1. Pb2Sn2MgS5 (R3m): r2SCAN meta-GGA ΔEf -0.72 eV atom⁻¹